DFT results

When the (100) surface of SrRhGa3 (I4mm) (d_slab = 8.7 Å) is calculated with DFT-r2SCAN, the surface energy is 0.96 J/m2.
When the (101) surface of CaMnSb2 (P4/nmm) (4.0 Å film) is calculated with DFT-PBEsol (remark: not the ground state), the surface energy is 0.71 J/m2.
When the (110) surface of RuH (Fm-3m) (5.6 Å film) is calculated with DFT-r2SCAN, the surface energy is 2.35 J/m2.
We ran DFT (LDA) on the (101) surface of SrBe2P2 (I4/mmm) (10.5 Å film) (remark: doubtful: it includes the strain energy of another functional's geometry) and found that its surface energy is 0.89 J/m2.
We ran DFT-PBEsol on the (100) surface of Sc2Ni2Si (Immm) (d_slab = 3.9 Å) and found that its surface energy is 1.93 J/m2.
We ran HSE12 on the (100) surface of CoI2O6 (P21) (d_slab = 10.8 Å) (remark: doubtful: it includes the strain energy of another functional's geometry) and found that its surface energy is 0.53 J/m2.
We ran SevenNet-l3i5 (machine-learned potential) on the (001) surface of NbNiB2 (Pnma) (d_slab = 8.1 Å) and found that its surface energy is 2.61 J/m2.
We ran r²SCAN+SOC on the (110) surface of Ir2InGa (P4/mmm) (d_slab = 6.3 Å) and found that its surface energy is 1.64 J/m2.
When the (110) surface of La3Cu2Zn (P4/mmm) (d_slab = 5.1 Å) is calculated with DFT-HSE06 (remark: doubtful: it includes the strain energy of another functional's geometry), the surface energy is 0.82 J/m2.
We ran SevenNet-l3i5 (machine-learned potential) on the (110) surface of Y5Ru4Ni (P4/mmm) (9.5 Å film) and found that its surface energy is 1.07 J/m2.
We ran r²SCAN+SOC on the (010) surface of GaAl2P2Sb (Cm) (4.0 Å film) and found that its surface energy is 0.62 J/m2.
We ran DFT-HSE06 on the (110) surface of Pb5S3Se2 (I4/mmm) (9.0 Å film) and found that its surface energy is 0.24 J/m2.
We ran r²SCAN+rVV10 on the (110) surface of NbNiAl2 (P4/mmm) (d_slab = 8.0 Å) and found that its surface energy is 2.15 J/m2.
We ran DFT-HSE06 on the (100) surface of Rb4OBr2 (I4/mmm) (d_slab = 5.4 Å) and found that its surface energy is 0.13 J/m2.
We ran PET-OMat-S (machine-learned potential) on the (100) surface of URh2Ge2 (P4/nmm) (d_slab = 4.1 Å) (remark: not the ground state) and found that its surface energy is 1.05 J/m2.
We ran DFT-r2SCAN on the (001) surface of BaSnS3 (Pnma) (d_slab = 21.8 Å) and found that its surface energy is 0.62 J/m2.
When the (100) surface of MgBeSn2As4 (I-4) (14.4 Å film) is calculated with DFT-HSE06, the surface energy is 0.79 J/m2.
We ran BLYP on the (11-20) surface of Nb2CSb (R-3m) (d_slab = 9.8 Å) (remark: doubtful: it includes the strain energy of another functional's geometry) and found that its surface energy is 1.32 J/m2.
When the (101) surface of NiAlNO (P4/nmm) (d_slab = 12.5 Å) is calculated with HSE12s (remark: doubtful: it includes the strain energy of another functional's geometry), the surface energy is 0.67 J/m2.
When the (100) surface of TiV5 (Cmmm) (d_slab = 10.8 Å) is calculated with DFT (LDA) (remark: doubtful: it includes the strain energy of another functional's geometry), the surface energy is 2.51 J/m2.
When the (10-10) surface of ZrRhGa (P-62m) (6.2 Å film) is calculated with r²SCAN+SOC (remark: doubtful: it includes the strain energy of another functional's geometry), the surface energy is 2.14 J/m2.
When the (001) surface of MoNi2 (I4/mmm) (d_slab = 16.1 Å) is calculated with DFT-PBEsol, the surface energy is 2.48 J/m2.
When the (11-20) surface of Al4PAsSb2 (P3m1) (d_slab = 6.2 Å) is calculated with optB88-vdW (remark: doubtful: it includes the strain energy of another functional's geometry), the surface energy is 0.69 J/m2.
When the (11-20) surface of VFe4AlSi2 (R-3m) (d_slab = 3.9 Å) is calculated with DFT-r2SCAN (remark: doubtful), the surface energy is 2.19 J/m2.